Within LAK on r2SCAN geometries, an O atom (bonded to 1 In and 3 Zn; 2.57 Å from the defect) at an O vacancy holding two H (charge 0; as two H on metals; the missing O was bonded to 2 In, 1 Ga and 1 Zn; nearest metals Ga at 2.1 Å, In at 2.2 Å, Zn at 2.3 Å, In at 2.5 Å and Zn at 3.2 Å) in amorphous InGaZnO<sub>4</sub> (remark: such values missed their lab check; a learned potential made the glass) is found to have a ¹⁷O quadrupolar coupling constant C_Q of -2.57 MHz.